Calculated properties

compound, space group, case, method, remark, result
CaYSe₂, "R3̄m, rhombohedral", "(0001) biaxial strain, ε = +4.5%", vdW-DF2, -, 589 nm reflectivity 9.806 %; real part of the complex refractive index at 589 nm 1.713; 589 nm extinction coefficient 0.487; real part of the complex refractive index at 193 nm 1.700; 193 nm extinction coefficient 2.113
Ga₂BPAs₂, "Imm2, orthorhombic", "(001) biaxial strain, ε = +1%", PET-OMat-S (machine-learned potential), -, strain energy per atom 1.818 meV atom⁻¹; mean in-plane stress σ_∥ (positive = tensile) 1.471 GPa
RbCdCl₂Br, "P4/mmm, tetragonal", "ε_[001] = +2%, uniaxial", r²SCAN, doubtful, hole eff. mass (directional harmonic avg.) 0.605 m_0
C₉H₁₁NO₃, "P1, triclinic", -, rVV10, doubtful, hole eff. mass (directional harmonic avg.) 6.384 m_0